4H-SiC (P63mc), interstitial C, 4H polytype, charge 0, spin 1, about Cs symmetry, nucleus: Si with 4 C at 1.78 to 1.89 Å, 2.64 Å from the atom with the most spin by DD-PBE0 on HSE06 geometries (remark: the isotropic part lacks core polarization) => isotropic ²⁹Si hyperfine parameter A_iso -53.3 MHz, anisotropic HF interaction constant b for ²⁹Si (defined by A∥ = a + 2b) -4.82 MHz